Simulation summary

Calculations on Cd3ZnSe4 (space group Pm) (+2.4% uniaxial strain along [100]) with PBEsol yield an electron effective mass of 0.06 m₀. With PBEsol, we obtain for Ca$_{2}$ZrPtO$_{6}$ (space group C2/m, No. 12) (remark: doubtful) an electron effective mass of 1.14 m₀. With PBEsol, we obtain for Sn$_{3}$GeO$_{8}$ (space group P2, No. 3) (under uniaxial strain of +2% in the [010] direction) an electron effective mass of 0.17 m₀. With PBEsol, we obtain for Li$_{2}$AgCl$_{3}$ (space group Immm, No. 71) an electron effective mass of 0.42 m₀.